Simulation summary

Q: What does RPBE//rev-vdW-DF2 give for the formation of CH3* and OH* from CH3OH* on rhodium (111) precovered with CH2CHCH2 at an areal density of 3.0 × 10¹⁴ cm⁻² (1.01 nm² cell) (remark: not checked against measurements)?
A: The reaction energy E_rxn, non-interacting separate adsorbates is 0.45 eV.

Q: What does PBEsol ΔSCF on r2SCAN geometries give for V(Hf)–F(O) in zircon-type HfSiO4 (charge -1, atom: Hf with 7 O at 1.97 to 2.28 Å and 1 F at 2.43 Å, 2.4 Å from the defect) (remark: such values missed their lab check, which had only other elements; the frozen core may make Hf's shifts 10 to 20% too large)?
A: The ΔEB(Hf 4f) relative to the perfect crystal is -0.32 eV.

Q: What does a collision-limit estimate on CCSD(T)//PBE0-D3(BJ) give for the gas-phase reaction Pt(PF3)3 → Pt(PF3)2 + PF3 (remark: not checked against measurements)?
A: The log10 of an upper bound on the high-pressure rate constant in s⁻¹ at 200 °C is 6.0, the log10 of an upper bound on the high-pressure rate constant in s⁻¹ at 300 °C is 8.3 and the log10 of an upper bound on the high-pressure rate constant in s⁻¹ at 400 °C is 9.9.

Task: estimate the PBEsol result for argon at the coincidence-lattice interface between the (001) faces of Mo and TiN (one solute atom per 0.79 nm², matched at 8:9 surface cells, rotated by 45°, TiN strained by -0.7% and -0.7%) (remark: the same calculation in r2SCAN missed its lab check; an idealized interface, with no sites tried inside the TiN; a lower, rearranged form isn't counted).
Answer: change in ideal work of separation per segregant atom, Rice-Wang thermodynamic model, segregant on the TiN fracture surface (negative if embrittling) -4.58 eV

Q: What does PBEsol on HSE06 geometries give for Hf(Al)–B(Al) in w-AlN (charge 0, spin 1/2, about C1 symmetry, nucleus: Al with 4 N at 1.88 to 1.95 Å, 2.87 Å from the atom with the most spin) (remark: the isotropic part lacks core polarization)?
A: The isotropic hyperfine parameter a for ²⁷Al is 12.0 MHz and the b(²⁷Al) = (A∥ − A_iso)/2 is 5.28 MHz.

Q: What does harmonic transition-state theory on optB88-vdW//rev-vdW-DF2 give for *SiBrI → *SiBr + *I on Mo5Si3(110) (Si-terminated) (remark: the same calculation in rev-vdW-DF2 missed its lab check on barriers)?
A: The log10 kf(200 °C) in s⁻¹ is 9.1, the log10 kf(300 °C) in s⁻¹ is 9.6, the log10 kf(400 °C) in s⁻¹ is 10.1 and the log10 of the backward rate constant in site⁻¹ s⁻¹ at 300 °C and unit coverages is 4.6.

Task: estimate the r2SCAN+rVV10 result for B3-type Al0.67Sc0.33N with cation-site occupancies of 2.08% Ca and 2.08% Ti (stress-free, one quasi-random Al30Sc16TiCaN48 cell).
Answer: effective coordination number of titanium 4.0, average first-shell bond length of Ti 1.930 Å, effective coordination number of nitrogen 3.8 and average first-shell bond length of N 1.955 Å

Q: What does HSE06 give for Nb(Ga) in hexagonal GaN (in its lowest form at each charge) (remark: not checked against measurements)?
A: The (+1/0) thermodynamic transition level above the valence band edge is 3.04 eV, the pressure dependence of the (+1/0) level above EV, d(ET − EV)/dP is 5 meV/GPa and the pressure dependence of the (+1/0) level depth below EC, d(EC − ET)/dP is 33 meV/GPa.